Compound, Space group, System, Theory, Remark, Result
zinc-blende Si0.5Ge0.5, F-43m, "substitutional Ag on the Si site, an ordered alloy, charge -2, spin 1/2, about C1 symmetry, nucleus: Si with 4 Ge at 2.39 to 2.41 Å, 6.06 Å from the atom with the most spin", PBEsol on HSE06 geometries, the isotropic part lacks core polarization, isotropic ²⁹Si hyperfine coupling a -13.8 MHz; axial ²⁹Si hyperfine coupling b (A∥ = a + 2b) -2.87 MHz
a bilayer of GaSe-type Ga2SSe (Se-Ga-Ga-S from the bottom) on SnS2 in AbC BaaB stacking, -, "sites lettered from the bottom, anions in capitals, strained to a common lattice", rev-vdW-DF2, not checked against measurements, calculated band gap 0.6 eV
transition state of the gas-phase protolysis SiH2(N(CH3)2)(NH2) + NH3 → SiH(N(CH3)2)(NH2)2 + H2, -, singlet-state reaction, ωB97X-D3(BJ), -, H-H distance (forming bond) 1.10 Å; H-H Mayer bond order (forming bond) 0.45
In-Ga-O in the amorphous phase (In:Ga at. ratio 2:1), -, "O atom (bonded to 4 In at 2.17 to 2.29 Å), undefected host, quenched structure no. 7", HSE06 on r2SCAN geometries, such values missed their lab check; a learned potential made the glass, quadrupole coupling C_Q of ¹⁷O -2.23 MHz
Ga-Zn-O in the amorphous phase (Ga:Zn at. ratio 1:1), -, "O atom (bonded to 1 Ga and 2 Zn at 1.82 to 2.00 Å), undefected host, quenched structure no. 6", HSE06 on r2SCAN geometries, such values missed their lab check; a learned potential made the glass, quadrupole coupling C_Q of ¹⁷O 5.60 MHz
amorphous SiO2 surface bearing 4.1 OH groups per nm², -, "reaction O-H* + O-NbF4* → (O)2NbF3* + HF (later ligand exchange; following O-H* + NbF5 → O-NbF4* + HF; the grafted Nb is bonded to one O and one OH of the surface), 1.45 nm² supercell", r2SCAN+rVV10, this method missed its lab check on barriers; a lower path may exist; one patch of a glass that a learned potential made; the saddle may be that of another motion, "activation barrier 1.15 eV; reverse barrier (from the adsorbed products) 0.03 eV; overall barrier (largest rise from any state to a later one, desorption included) 1.46 eV"
dissociation of adsorbed SiH2Cl2 into adsorbed SiH2Cl and adsorbed Cl on the Si-terminated (011) surface of PtSi (b < a < c setting) precovered with 15.8 Si per nm², -, supercell area of 1.58 nm², rev-vdW-DF2, this method missed its lab check on clean surfaces' barriers; the search may have missed a lower arrangement of the layer; it binds differently on the clean surface, "energy of the transition state less that on the clean surface, both relative to the gas 0.05 eV"
dissociation of adsorbed C2H2 into 2 adsorbed CH on the Co/Si-terminated CoSi2(110) surface, -, -, RPBE//rev-vdW-DF2, -, activation barrier from the adsorbed reactant 1.84 eV; energy of the transition state relative to the gas-phase reactant -0.17 eV
O interstitial near the amorphous ZrO2/amorphous SiO2 interface, -, "0.6 Å inside a-ZrO2 from interface 1, coordinated by 2 O (q = +2) or by 2 Si and 1 Zr (q = -2), E_F = E_V of a-ZrO2, O2 molecule reference", r2SCAN, one site in one model; includes a wider rearrangement of the stack; the defect moves or rebonds away from this site; not converged with the cell's size; an unsure charge correction; its depth differs with its charge; not checked against measurements, formation energy (charge -2) 2.09 eV
4H-silicon carbide, P6_3mc, "substitutional Cd on the Si site, 4H phase, 1×10²⁰ defects/cm³ on Si h sites, +1 charge state, spin moment 3 μ_B each, excluding scattering by free carriers, isotropic average", HSE06 (partly with r2SCAN force constants) + T-matrix and Boltzmann transport, "the same calculation in r2SCAN missed its lab check on dopants that give free carriers; leaves out scattering by the defect's spin or reorientation; from a small supercell, whose images affect the defect strongly", lattice thermal conductivity at 300 K (with only the defect's mass change) 182 W/(m K)
Al3 Ir1, P6_3/mmc, "freestanding (11-20) thin film (t = 0.64 nm), 3-layer slab at 300 K, current in the [1-100] direction, from site projections within atomic spheres", r2SCAN, -, "share of the ballistic conductance (layer 1 from the top, Al/Ir) 35.8 %; share of the ballistic conductance (layer 2 from the top, Al/Ir) 28.4 %"
reaction Ti(CH3)(NH2)Cp2* + H* → Ti(NH2)Cp2* + CH4* on N/Ti-terminated TiN(100), -, -, rev-vdW-DF2, this method missed its lab check, activation barrier from the separately adsorbed reactants 0.88 eV